First-principles data

formula & space group & theory & enthalpy of formation [eV per atom] \\
\hline
trigonal Pb$_2$Mg$_4$SSe$_5$ & P3m1, no. 156 & r²SCAN & -1.1 \\